Computed values

| crystal | space group | method | remark | orientationally averaged effective hole mass (harmonic average) [m₀] |
|---|---|---|---|---|
| Na2Ta2SeS3 | P3m1 | r²SCAN+rVV10+SOC | doubtful | 0.612 |